{"formula": "In5NiTi", "sg": "No. 123", "xc": "AM05", "density of states within about 0.2 eV of the Fermi level [states/eV per atom]": 0.650}
{"formula": "Al3InSbAs3", "sg": "No. 6", "xc": "DFT-HSE06", "volume [Å³/atom]": 26}
{"formula": "W2Ta", "sg": "No. 65", "xc": "HISS+SOC", "calculated band gap [eV]": 0.0}
{"formula": "SnSrCs2Te4", "sg": "No. 121", "xc": "MS1", "calculated smallest direct gap [eV]": 1.821}